According to r2SCAN with HSE06's edges, tetragonal Zr2Si in I4/mcm has a Schottky barrier height for electrons φ_Bn at the GaN(10−10) contact, calculated with r2SCAN and HSE06 band-edge positions of 0.96 eV and a r2SCAN hole SBH in contact with GaN(10−10) using band edges from HSE06 of 2.24 eV.
At the r2SCAN with HSE06's edges level, monoclinic Ti5NbC3 in C2/m shows a Schottky barrier height for electrons φ_Bn at the GaN(10−10) contact, calculated with r2SCAN and HSE06 band-edge positions of 1.56 eV and a r2SCAN hole SBH in contact with GaN(10−10) using band edges from HSE06 of 1.64 eV.